magnesium oxide, substitutional Bi on the Mg site, charge +1, defect conc. 1E20 cm-3, w/o free-carrier scattering by r2SCAN + T-matrix and Boltzmann transport (remark: this method missed its lab check on dopants that give free carriers) → lattice thermal conductivity at 300 K (with only the defect's mass change) 41.3 W/(m K)
a-InGaZnO4 obtained at a quenching rate of 3 K ps⁻¹, O atom (neighbours Ga at 1.99 Å (which has 5 O), Ga at 2.15 Å (6 O), In at 2.22 Å (6 O), In at 2.28 Å (5 O); 2.72 Å from the defect) at an O vacancy (charge +1; the missing O was bonded to 3 In and 1 Zn; nearest metals In at 2.1 Å, Zn at 2.2 Å, In at 2.6 Å, In at 3.1 Å and In at 3.3 Å) by DFT (r2SCAN) (remark: not checked against measurements; a learned potential made the glass; it may ionize in a larger cell; this form is never the stable one in HSE06) → isotropic ¹⁷O hyperfine coupling -56.0 MHz, principal ¹⁷O hyperfine value (smallest in size) -51.2 MHz, principal ¹⁷O hyperfine value (middle in size) -51.4 MHz, principal ¹⁷O hyperfine value (largest in size) -65.5 MHz
Ga dangling bond (backed by three N) with Ge in place of the Ga near the interface of Al2SiO5 on GaN(0001), Ga-face GaN(0001)/Al2SiO5, interface no. 1, 0.8 Å on the GaN side by hybrid DFT (HSE06) (remark: one site in one model; shallow levels aren't counted) → stable charge with the Fermi level at the VBM of GaN 2 e, stable charge with the Fermi level at the CBM of GaN 0.00 e
5-layer stack of WSe2 in AbA BcB AbA BcB CbC stacking, stacking sequence read from the bottom up, capital letters denote anions by optB86b-vdW (remark: not checked against measurements) → valence band maximum relative to the vacuum above -5.071 eV, conduction band minimum relative to the vacuum above -3.988 eV
the second transition state in the aqueous cleavage of the Ge-O bond of Ge(OH)3-OSiH3 (a cluster model of SiGe's oxide) by H2PO4⁻, 3 further explicit waters, etchant at 1 mol/L, associative path; at this point: Ge-O breaks and H transfer by B3LYP-D4/C-PCM → Ge-O distance (bond to the leaving group) 2.069 Å, magnitude of the imaginary frequency 550 cm-1
fcc Cu(111) with one adsorbed Al atom per cell, 89 Å² surface cell by PBEsol + Boltzmann transport (remark: the same calculation in r2SCAN missed its lab check) → diffuseness 1 - p of electron scattering (share of drift momentum lost, 0 if specular) 0.429, added resistivity times thickness per surface of a thick film 4.96 μΩ cm nm, diffuse-scattering cross-section per defect 20.2 Å², rise in resistivity times thickness over the clean surface's, scaled to one defect per nm² 2.34 μΩ cm nm
W (110), bare, dicarbonyl(methylcyclopentadienyl)(nitrosyl)molybdenum adsorbed on a full inhibitor layer of butanethiol (bound by BuSH → C4H9* + S* + ½ H2; 2.7 per nm²), less one molecule per cell,, surface cell area 1.48 nm² by transition-state theory on optB88-vdW//r2SCAN+rVV10 (remark: not checked against measurements; with estimated vibrations) → Arrhenius activation energy of molecular desorption (250 °C) 1.02 eV, log10 of the rate constant of molecular desorption in s⁻¹ (150 °C) 5.7, log10 of the rate constant of molecular desorption in s⁻¹ (250 °C) 8.0, log10 of the rate constant of molecular desorption in s⁻¹ (350 °C) 9.6
clean Ge(001)-2×1, reaction BH3(g) → BH2* + H* (dissociative adsorption) at neighbouring atoms of two dimers in one row (bare Ge and bare Ge), 2.56 nm² cell by r2SCAN+rVV10 → zero-point correction to the activation barrier (from the adsorbed state) -0.07 eV, zero-point correction to the transition-state energy (relative to the separated reactants) 0.01 eV, zero-point correction to the adsorption energy before reaction 0.08 eV, zero-point correction to the reaction energy (from the separated reactants to the product) 0.07 eV
one copper atom on an unsupported 1H-phase NbS2 monolayer with one sulfur vacancy on the upper side by RPBE on rev-vdW-DF2 geometries (remark: not checked against measurements) → barrier to pass through the sheet from where it lands (from above) 2.18 eV, barrier to pass through the sheet from where it lands (from below) 2.12 eV
Al(N(CH3)2)2(Me-amd) adsorbed on Al-terminated RuAl(100), Me-amd: N,N'-dimethylacetamidinate by r2SCAN+rVV10//rev-vdW-DF2 (remark: the same calculation in rev-vdW-DF2 missed its lab check) → adsorption energy (negative if bound) -3.02 eV, formation energy (against Al(s), CH4(g), NH3(g) and H2(g)) 4.75 eV
adsorbate-free m-HfO2(-111), reaction Hf(OiPr)* + iPrOH(g) → Hf(OiPr)2* + H* (on O) at a top Hf atom (originally bonded to 6 O), 1.31 nm² supercell by ωB97M-V//r2SCAN+rVV10 (remark: not checked against measurements) → reaction energy of the ligand's uptake -1.90 eV
gaseous NiOI⁻, triplet, anion of: iodooxonickel by B2GP-PLYP-D3(BJ)//ωB97X-D3(BJ) (remark: the singlet is spin-contaminated, so the true gap is probably about twice this) → electronic energy of the singlet relative to the triplet 0.32 eV